DFT results

Crystal	System	Functional	Remark	Shortest Br(adsorbate)-Hf(surface) bond length [Å]	Shortest Si(adsorbate)-O(surface) bond length [Å]	Maximum change in Br–Si bond length upon adsorption [Å]
SiBr₄ on clean monoclinic HfO₂(1̄11)	adsorbed as the whole molecule, 0.76 per square nanometre	r2SCAN+rVV10	at best metastable, as a reacted form is lower in r2SCAN+rVV10; a bond of the surface opens	2.81	1.72	0.153